Calculated properties

Task: estimate the HISS result for tetragonal TiWNiCu (P4mm, tetragonal).
Answer: electronic density of states near the Fermi level (within about 0.4 eV) 0.478 states/eV per atom, spin polarization near the Fermi level 17.88 % and largest on-site spin moment 0.693 μB

Task: estimate the HSE06 result for Sc2AsTe (C2/m).
Answer: electronic density of states near the Fermi level (within about 0.4 eV) 0.367 states/eV per atom

Q: What does HSE06 give for a neutral antimony-on-selenium antisite in monoclinic La$_{4}$SbP$_{2}$Se (P2/m, monoclinic) (32 atoms/cell)?
A: The electronic density of states near the Fermi level (within about 0.4 eV) is 0.229 states/eV per atom.

Task: estimate the optB88-vdW result for an oxygen-on-nitrogen substitution (next to 2 W and 3 Zr) in hexagonal ZrWN$_{2}$ (P-6m2, hexagonal) (1 out of 16).
Answer: electronic density of states near the Fermi level (within about 0.4 eV) 0.396 states/eV per atom

Q: What does SOGGA11 give for cubic ScCoPdZn (F-43m, cubic)?
A: The electronic density of states near the Fermi level (within about 0.4 eV) is 0.536 states/eV per atom.

Task: estimate the WC result for a rubidium-on-barium substitution in hexagonal BaPt$_{2}$In (P6$_{3}$/mmc, hexagonal) (1 out of 8).
Answer: electronic density of states near the Fermi level (within about 0.4 eV) 0.409 states/eV per atom

Q: What does HSE06 give for a neutral molybdenum vacancy defect (site 2 of 2) in monoclinic Hf$_{2}$Mo$_{4}$CN$_{5}$ (C2, monoclinic) (36 atoms/cell)?
A: The electronic density of states near the Fermi level (within about 0.4 eV) is 0.251 states/eV per atom.

Task: estimate the r2SCAN+SOC result for rhombohedral AgSb$_{3}$ (R-3m, rhombohedral).
Answer: electronic density of states near the Fermi level (within about 0.4 eV) 0.468 states/eV per atom

Q: What does r2SCAN give for an indium-on-silicon substitution in cubic VCrIrSi (F-43m, cubic) (x_In = 12.5%)?
A: The electronic density of states near the Fermi level (within about 0.4 eV) is 0.472 states/eV per atom.

Task: estimate the PBEsol result for a neutral hydrogen interstitial in rhombohedral ScInTe$_{2}$ (R3m, rhombohedral) (28 atoms/cell).
Answer: electronic density of states near the Fermi level (within about 0.4 eV) 0.151 states/eV per atom

Task: estimate the optPBE-vdW result for a neutral hydrogen interstitial in tetragonal RhCo$_{2}$Pt (P4/mmm, tetragonal) (32 atoms/cell).
Answer: electronic density of states near the Fermi level (within about 0.4 eV) 1.355 states/eV per atom, spin polarization near the Fermi level -29.64 %, net magnetic moment of the simulation cell (spin only) 36.57 μB and largest on-site spin moment 1.813 μB

Task: estimate the HISS result for Zn substituting for Al in Ti6Al2N (P-3m1) (1 in 6) (remark: doubtful: the cells may differ in a second way, such as a distortion that only some of them made, so their differences needn't come from the stated change).
Answer: electronic density of states near the Fermi level (within about 0.4 eV) 0.512 states/eV per atom